Computed values

compound  symmetry  system  theory  remark  m<sub>e</sub>* [m0]  expt.
Cu6Hg3As4S12  R3  -3% uniaxial strain along [0001]  DFT (PBEsol)  -  0.09  -
RbSn<sub>2</sub>Sb<sub>3</sub>O<sub>12</sub>  R-3, #148  -  DFT (PBEsol)  -  0.38  -
hafnium(IV) chloride  P2/c, #13  uniaxially strained by +1% along [001]  DFT-LDA  doubtful: the differences between the cells may be largely numerical noise or rounding  2.62  -
high quartz (silicon(IV) oxide)  -  (10-10) in-plane biaxial strain of -1.2%  GLLB-SC  doubtful: the differences between the cells may be largely numerical noise or rounding  0.57  SiO2 (amorphous): electron mass = 0.5 m_e (film, tunnelling effective mass, thermally grown thin oxide, Fowler-Nordheim tunnelling)
aluminium nitride  F-43m, #216  (111) in-plane biaxial strain of +2%  GLLB-SC  doubtful  0.29  -
ordered Ge<sub>1.5</sub>Si<sub>1.5</sub>N<sub>4</sub>  Imm2, #44  (001) in-plane biaxial strain of +1%  GLLB-SC  -  0.39  -
Al<sub>3</sub>AsSb<sub>2</sub>  Imm2, #44  -  DFT (PBEsol)  -  0.35  -
BiInGa<sub>2</sub>O<sub>6</sub>  P-3m1, #164  -  DFT (PBE)  -  0.25  -
Zn<sub>6</sub>GaAl<sub>3</sub>O<sub>12</sub>  Cm, #8  uniaxially strained by +1% along [001]  DFT (PBE)  -  0.25  -
Tl<sub>2</sub>Ga<sub>2</sub>S<sub>3</sub>Se  Pm, #6  -  PBE+D3(BJ)  -  0.37  -
Pb<sub>3</sub>ZrTi<sub>2</sub>O<sub>9</sub>  Cmm2, #35  -  r2SCAN+rVV10  doubtful  1.19  -
AlBN<sub>2</sub>  Cm, #8  (001) in-plane biaxial strain of -1%  DFT (PBE)  -  0.77  -
indium gallium zinc oxide  R3m, #160  -  DFT (PBE)  -  0.20  InGaZnO4 (amorphous): electron mass = 0.34 m_e
Cs<sub>4</sub>TiSnCl<sub>12</sub>  P4/mmm, #123  at 2 gigapascals  DFT-LDA  -  2.10  -
Zr<sub>3</sub>TiO<sub>6</sub>Se<sub>2</sub>  Pm, #6  at 12 gigapascals  SCAN  doubtful  2.33  -
ZrTi3O8  C222  -  r2SCAN+rVV10  -  0.70  -
lead-tin yellow type I (Pb<sub>2</sub>SnO<sub>4</sub>)  P4<sub>2</sub>/mbc, #135  -  AM05  -  0.31  -
Ca<sub>2</sub>PbMnO<sub>6</sub>  I4/m, #87  -  DFT (PBEsol)  -  0.39  -
Ba2BiNbO6  Pmm2  -  DFT (PBEsol)  doubtful  1.55  -
ordered GeS<sub>0.25</sub>Se<sub>0.75</sub>  Pmm2, #25  -  DFT-LDA  -  0.24  -
GaS  -  sheet, +3% biaxial strain in its plane  DFT (PBE)  -  0.20  -
In<sub>3</sub>P<sub>2</sub>As  Cm, #8  -  DFT (PBEsol)  doubtful: the gap is so narrow that the bands may be inverted  0.03  -
LaLuAl<sub>2</sub>O<sub>6</sub>  P4/mmm, #123  -  DFT (PBE)  -  0.53  -
YAl<sub>5</sub>N<sub>6</sub>  P3m1, #156  ε<sub>biax</sub> = +4.5% in the (11-20) plane, all other strains zero  DFT-LDA  -  0.30  -
monoclinic ordered MgS0.25Se0.25Te0.5  #6  at 0.5 GPa  DFT (PBE)  -  0.22  -
La2LuAlO6  P-6m2  -  r2SCAN meta-GGA  -  0.45  -
Li<sub>2</sub>BaI<sub>4</sub>  P-42m, #111  -  DFT (PBEsol)  -  0.36  -
cesium thallium trichloride  Fm-3m, #225  (001) in-plane biaxial strain of -3%  r2SCAN meta-GGA  -  0.27  -
ZrSSe  -  isolated sheet, biaxial in-plane strain ε = +0.5%  r2SCAN meta-GGA  -  0.45  -
tantalum(V) oxide  Pmmn, #59  -  DFT (PBEsol)  -  0.41  -
MgHf<sub>2</sub>O<sub>5</sub>  Cmcm, #63  -  r2SCAN meta-GGA  doubtful  0.51  -
Sr<sub>3</sub>Ti<sub>2</sub>SnO<sub>9</sub>  P4/mmm, #123  ε = -2.4% along [001], all other strain components zero  DFT (PBEsol)  -  0.60  -